Cu4BeP2 in Ibam by r2SCAN → density 6.41 g/cc, E_compound − E_competing phases 149 meV atom⁻¹, cohesive energy E_c 3.76 eV per atom, total DOS at the Fermi energy 0.12 per eV per atom
PdRh3Mo2O12 in Cmm2 by r2SCAN+U → density 6.86 g/cc, E_compound − E_competing phases 35 meV atom⁻¹, total DOS at the Fermi energy 0.13 per eV per atom
ordered In0.5Al0.5F2 in Cc by r2SCAN → density 4.42 g/cc, E_compound − E_competing phases 15 meV atom⁻¹, cohesive energy E_c 4.76 eV per atom
TlScO3 in R3c by r2SCAN → density 7.68 g/cc, E_compound − E_competing phases 47 meV atom⁻¹, cohesive energy E_c 5.18 eV per atom
YCo2B2 in I4/mmm by PBEsol → density 6.63 g/cc, E_compound − E_competing phases -37 meV atom⁻¹, total DOS at the Fermi energy 0.31 per eV per atom
LiCrV2S4 in P3m1 by r2SCAN → density 3.80 g/cc, E_compound − E_competing phases 47 meV atom⁻¹, cohesive energy E_c 4.54 eV per atom
Ca2RhO4 in Cmce by r2SCAN → density 4.74 g/cc, E_compound − E_competing phases 49 meV atom⁻¹, cohesive energy E_c 5.23 eV per atom, total DOS at the Fermi energy 0.41 per eV per atom
Y2W3O12 in I41/a by r2SCAN → density 6.70 g/cc, cohesive energy E_c 6.73 eV per atom; vs experiment: Y2W3O12 (Pbcn): density 4.4 g/cm³
ScTi4Si2N8 in R-3m by r2SCAN → density 4.43 g/cc, E_compound − E_competing phases 62 meV atom⁻¹, cohesive energy E_c 6.37 eV per atom, total DOS at the Fermi energy 0.21 per eV per atom
TlCu3In6GeSe13 in R3 by r2SCAN+rVV10 → density 5.70 g/cc, E_compound − E_competing phases 28 meV atom⁻¹, cohesive energy E_c 3.44 eV per atom
BaAgCuAlSe4 in I-4 by r2SCAN+rVV10 → density 5.50 g/cc, E_compound − E_competing phases 44 meV atom⁻¹, cohesive energy E_c 4.01 eV per atom, total DOS at the Fermi energy 0.28 per eV per atom
NiAs2O4 in P4_2/mbc by r2SCAN+U → density 4.70 g/cc, E_compound − E_competing phases -39 meV atom⁻¹
MnGe3O8 in Cmmm by r2SCAN → density 5.97 g/cc, E_compound − E_competing phases 5 meV atom⁻¹, cohesive energy E_c 4.99 eV per atom
Sc3Au3Sb4 in I-43d by r2SCAN → density 9.01 g/cc, E_compound − E_competing phases 47 meV atom⁻¹, cohesive energy E_c 3.94 eV per atom
ordered CdSbAs0.25P0.75 in C2 by r2SCAN → density 5.15 g/cc, E_compound − E_competing phases 61 meV atom⁻¹, cohesive energy E_c 2.36 eV per atom
ZnTiN2 in P3m1 by PBEsol → density 5.63 g/cc, E_compound − E_competing phases 46 meV atom⁻¹
Co7Pt6 in R-3m by r2SCAN → density 15.48 g/cc, E_compound − E_competing phases 40 meV atom⁻¹, cohesive energy E_c 5.26 eV per atom, total DOS at the Fermi energy 0.74 per eV per atom
Li3ScTi4Co2Ni3Ge5 in C2 by r2SCAN → density 6.32 g/cc, E_compound − E_competing phases 18 meV atom⁻¹, cohesive energy E_c 4.52 eV per atom
La2Pt2O7 in Fd-3m by r2SCAN → density 8.77 g/cc, E_compound − E_competing phases 1 meV atom⁻¹
CuCd2GaTe4 in I-4 by r2SCAN+rVV10 → density 5.91 g/cc, E_compound − E_competing phases 12 meV atom⁻¹, cohesive energy E_c 2.89 eV per atom
NaMgP in P6_3mc by r2SCAN → density 2.21 g/cc, E_compound − E_competing phases 107 meV atom⁻¹, cohesive energy E_c 2.72 eV per atom
InMo3Te3 in P6_3/m by r2SCAN+rVV10 → density 7.35 g/cc, E_compound − E_competing phases -9 meV atom⁻¹, cohesive energy E_c 4.30 eV per atom
NaGeN in P6_3mc by r2SCAN → density 4.23 g/cc
MnScAsO6 in P312 by r2SCAN+U → density 4.88 g/cc, E_compound − E_competing phases 2 meV atom⁻¹